We ran RPBE ΔSCF on r2SCAN+rVV10 geometries on a C atom (bonded to 3 H and Al; C-Al 1.98 Å) of intact adsorbed AlHMe2 on uncovered (111) face of iridium (0.98 nm⁻² coverage) (remark: not checked against measurements; at best metastable, as a reacted form is lower) and found that its core-level C 1s binding-energy shift (relative to C bonded to 3 H and Al in gaseous AlHMe2, after adding the adsorbate-free surface's work function) is -1.22 eV. When ZrO2 (polar orthorhombic, No. 29) doped with Mg and Mo on 6.25% and 6.25% of the cation sites respectively (σ = 0, one Zr28Mg2Mo2O64 SQS supercell, coherent polarization reversal with polar/spacer layer exchange) is calculated with LDA (remark: not checked against measurements), the energy offset of the reversed-polarization state from the starting state, without dopant migration is 4.7 meV per formula unit and the spontaneous polarization Ps (half the switched charge along c) is 56.1 μC/cm2. When adsorbed SiIOCH(CH2N(CH3)2)(CH3) on Ni/Si-terminated (010) NiSi (b < a < c) is calculated with optB88-vdW//rev-vdW-DF2 (remark: the same calculation in rev-vdW-DF2 missed its lab check; some starts fell apart, so it may be short-lived), the formation energy (against CH4(g), NH3(g), H2O(g), SiH4(g), HI(g) and H2(g)) is 0.64 eV. We ran CCSD(T)//ωB97X-D3(BJ) on dissociative electron capture by gaseous Ru(CO)3(PH3) to form the Ru(CO)3⁻ anion and neutral PH3 (remark: not checked against measurements; some of this molecule's thresholds have a large triples correction) and found that its thermochemical threshold at 0 K is -0.19 eV.